formula  space group  method  result
SnMn$_{2}$HgCl$_{8}$  P2/m, #10  r2SCAN+U+rVV10  mean Bader charge on mercury atoms 0.97 e; mean Bader charge on manganese atoms 1.47 e; mean Bader charge on tin atoms 1.37 e; mean Bader charge on chlorine atoms -0.66 e
CrBiO$_{3}$  R$\bar{3}$c, #167  r2SCAN+U  mean Bader charge on bismuth atoms 1.96 e; mean Bader charge on chromium atoms 1.87 e; mean Bader charge on oxygen atoms -1.28 e
Cs$_{8}$PI$_{5}$  I$\bar{4}$, #82  r2SCAN+rVV10  mean Bader charge on cesium atoms 0.75 e; mean Bader charge on phosphorus atoms -1.89 e; mean Bader charge on iodine atoms -0.82 e
GaAg$_{2}$TlS$_{4}$  I$\bar{4}$, #82  r2SCAN meta-GGA  mean Bader charge on thallium atoms 0.95 e; mean Bader charge on silver atoms 0.44 e; mean Bader charge on gallium atoms 1.32 e; mean Bader charge on sulfur atoms -0.79 e
HgCuSCl  Pmma, #51  r2SCAN+rVV10  mean Bader charge on copper atoms 0.60 e; mean Bader charge on mercury atoms 0.61 e; mean Bader charge on sulfur atoms -0.55 e; mean Bader charge on chlorine atoms -0.66 e
AlNiCa  Pnma, #62  r2SCAN meta-GGA  mean Bader charge on calcium atoms 1.29 e; mean Bader charge on nickel atoms -1.98 e; mean Bader charge on aluminum atoms 0.70 e
YFe$_{3}$B$_{4}$O$_{12}$  P3$_{1}$21, #152  r2SCAN+U  mean Bader charge on yttrium atoms 2.33 e; mean Bader charge on iron atoms 2.02 e; mean Bader charge on boron atoms 2.42 e; mean Bader charge on oxygen atoms -1.51 e
LaN  F$\bar{4}$3m, #216  r2SCAN meta-GGA  mean Bader charge on lanthanum atoms 1.77 e; mean Bader charge on nitrogen atoms -1.77 e
NbRu  P4/mmm  r2SCAN meta-GGA  mean Bader charge on niobium atoms 1.14 e; mean Bader charge on ruthenium atoms -1.14 e
IrRb$_{3}$O$_{4}$  I4/mmm, #139  r2SCAN meta-GGA  mean Bader charge on rubidium atoms 0.86 e; mean Bader charge on iridium atoms 1.61 e; mean Bader charge on oxygen atoms -1.05 e
Zn$_{3}$AgPd  P2$_{1}$/m, #11  r2SCAN meta-GGA  mean Bader charge on palladium atoms -0.60 e; mean Bader charge on silver atoms -0.26 e; mean Bader charge on zinc atoms 0.29 e
Zn$_{5}$AgSc$_{6}$  Cmmm, #65  r2SCAN meta-GGA  mean Bader charge on scandium atoms 1.47 e; mean Bader charge on silver atoms -1.67 e; mean Bader charge on zinc atoms -1.43 e
Ga$_{2}$InSc$_{6}$  Immm, #71  r2SCAN meta-GGA  mean Bader charge on scandium atoms 1.14 e; mean Bader charge on indium atoms -2.46 e; mean Bader charge on gallium atoms -2.18 e
LaK$_{2}$SbTe$_{4}$  P2/m, #10  r2SCAN+rVV10  mean Bader charge on potassium atoms 0.79 e; mean Bader charge on lanthanum atoms 1.74 e; mean Bader charge on antimony atoms 0.76 e; mean Bader charge on tellurium atoms -1.02 e
ZnRh$_{12}$V$_{6}$  R$\bar{3}$, #148  r2SCAN meta-GGA  mean Bader charge on vanadium atoms 1.14 e; mean Bader charge on rhodium atoms -0.61 e; mean Bader charge on zinc atoms 0.45 e
MnK$_{2}$Sb$_{2}$Se$_{6}$  C2/m, #12  r2SCAN+rVV10  mean Bader charge on potassium atoms 0.80 e; mean Bader charge on manganese atoms 1.21 e; mean Bader charge on antimony atoms 1.10 e; mean Bader charge on selenium atoms -0.84 e